Simulation summary

Within r²SCAN, the Ca-vacancy pair (CaHf–VO) in monoclinic HfO$_{2}$ (on the O site with 3 Hf neighbours at a mean 2.08 Å, net spin 1 μB at charge -1 and 0 μB at charge -2, in a metastable form at charge -2) (remark: such energies were too low in their lab check) is found to have a vertical photoionization energy (electron release from charge -2) of 1.24 eV.
Within r²SCAN, interstitial Al ($\mathrm{Al_{i}}$) in corundum (Al$_{2}$O$_{3}$) (net spin 1 μB at charge 0 and 0 μB at charge -1, in a metastable form at charge -1) (remark: such energies were too low in their lab check) is found to have a vertical photoionization energy (electron release from charge -1) of 1.82 eV and a vertical emission energy if radiative (hole capture at charge -1) of 5.33 eV.